We ran r2SCAN+rVV10 on a full inhibitor layer of dichlorodimethylsilane (bound by SiMe2Cl2 + H* → SiC2H6Cl* + HCl) on amorphous HfO2 surface with an OH density of 6.7 nm⁻² (1.19 nm² cell, 3.3 molecules per nm²) (remark: this method missed its lab check on layers' densities and losses; one patch of a glass that a learned potential made) and found that its mean per-molecule reaction energy (ΔE) is -0.35 eV.

We ran rev-vdW-DF2//r2SCAN+rVV10 on a full inhibitor layer of acetone (bound by acetone → C3H5O* + ½ H2) on clean TiN (100) facet (1.78 nm² cell, 3.4 molecules per nm²) (remark: r2SCAN+rVV10 missed its lab check on layers' densities and losses) and found that its mean per-molecule reaction energy (ΔE) is -1.14 eV.

We ran optB88-vdW//r2SCAN+rVV10 on a full inhibitor layer of (dimethylamino)trimethylsilane (bound by SiMe3(NMe2) → SiC5H14N* + ½ H2) on pristine Ru(10-10) (0.92 nm² cell, 2.2 molecules per nm²) (remark: r2SCAN+rVV10 missed its lab check on layers' densities and losses; its electronic state is in doubt) and found that its mean per-molecule reaction energy (ΔE) is -1.10 eV.

When a full inhibitor layer of butanethiol (bound by BuSH + OH* → C4H9S* + H2O) on GaN(0001) with 75% of the surface Ga atoms bearing OH and 25% bearing H2O (1.05 nm² cell, 2.9 molecules per nm²) is calculated with HSE06-D3(BJ)//r2SCAN+rVV10 (remark: r2SCAN+rVV10 missed its lab check on layers' densities and losses; another form might fill its gaps; the slab has a lower form; this layer may not form), the mean per-molecule reaction energy (ΔE) is -0.28 eV.